Simulation summary

compound  space group  system  method  remark  surface energy [J/m2]
(011) DyN2Ta surface  Pnma, no. 62  -  r²SCAN  -  1.96
Hf3Sn2  P4/mbm  (111) surface  r²SCAN  -  1.49
(100) MgCu2-type Al2Sr surface  -  -  r²SCAN  -  0.84
WCo3  P-6m2  (11-20) surface  r²SCAN  -  2.17
(20-1) AgHg2InSe4 surface  Cm, no. 8  -  r2SCAN+rVV10  -  0.31
CuMg2AlSe4  I-42m  (102) surface  r2SCAN+rVV10  -  0.65
(20-21) D019 Ni3Zr surface  -  no spin  r²SCAN  -  2.38
(10-11) Al2Ge2La surface  P-3m1, no. 164  -  r²SCAN  -  0.73
Fe13Ni3  Amm2  (011) surface  r²SCAN  -  2.51
(012) Ba2Sb3 surface  P21/c, no. 14  -  r2SCAN+rVV10  may be polar  0.58
(001) Ca4Sb2Te surface  I-42d, no. 122  -  r²SCAN  -  0.68
(201) Cu3Si2Sr surface  C2/m, no. 12  -  r²SCAN  -  0.92
(24-1) Ag8In7IrSe8Te8 surface  C2, no. 5  -  r2SCAN+rVV10  -  0.45
Ta2WB2  P4/mbm  (301) surface  r²SCAN  -  3.75
(104) Ni3P4Pr2 surface  P-4m2, no. 115  no spin  r²SCAN  -  1.14
Pt2Al  Pnma  (013) surface  r²SCAN  -  1.66
CuCdAlS3  C2221  (101) surface  r²SCAN  -  0.56
(110) InIrO4 surface  P2/c, no. 13  -  r2SCAN+rVV10  -  1.28
(321) A15 AlMo3 surface  -  -  r²SCAN  -  3.20
YRu2O6  P-31m  (10-11) surface  r²SCAN  -  1.13
(10-1) Ca16O32Si7Ti surface  P1, no. 1  -  r²SCAN  -  1.00
ScSe2  C2/m  (100) surface  r²SCAN  -  0.46
(110) Al2GeHf surface  I4/mmm, no. 139  -  r²SCAN  -  1.29
(10-11) Al2La surface  P6/mmm, no. 191  -  r²SCAN  -  1.03